Computed values

When ReSe8TaW2 [Pmm2, orthorhombic] (-1.6% uniaxial strain parallel to [001]) is calculated with PBE+D3(BJ) (remark: doubtful), the maximum local spin moment is 0.252 μB.
When Co4Ge2Lu [P42/mnm, tetragonal] is calculated with PBE, the cell volume per atom is 14 Å³ per atom.